Calculated properties

With r²SCAN with HSE06 band edges, we obtain for a Fe interstitial defect in α-Ga2O3 (remark: a lower state may be missing; an unsure finite-size correction) a ZPL (e⁻ capture at q = +4) of 3.43 eV, a structural relaxation energy after a defect of charge +4 captures an electron of 0.79 eV, a mean phonon energy of the q → q − 1 electron-capture transition with q = +4 of 70 meV, a HR factor S, lower limit (e⁻ capture, charge state +4) of 11.3, a classical electron capture barrier for charge state +4 of 2.20 eV and an emission bandwidth at 300 K for electron capture by a center of charge +4 of 0.59 eV.
With HSE06, we obtain for a Mo interstitial defect in 3C-CSi (F-43m, cubic) (remark: a lower state may be missing; this method missed its lab check on levels) a ZPL (e⁻ capture at q = +2) of 1.39 eV, a structural relaxation energy after a defect of charge +2 captures an electron of 0.75 eV, a mean phonon energy of the q → q − 1 electron-capture transition with q = +2 of 57 meV, a HR factor S, lower limit (e⁻ capture, charge state +2) of 13.2, a classical electron capture barrier for charge state +2 of 0.14 eV and a free-to-bound emission peak (radiative electron capture, initial q = +2) of 0.65 eV.